First-principles data

TeSe5 (P1)
functional: PBE+D3
remark: doubtful: it includes the strain energy of another functional's geometry
ΔE_mix vs. P3121 Te and P3121 Se: -2.979 meV/atom